DFT results

MACE-MPA-0 (machine-learned potential) predicts that CAS2 [P-3, #147] (remark: without LO-TO splitting) has a highest Γ-point phonon frequency of 1135 cm-1.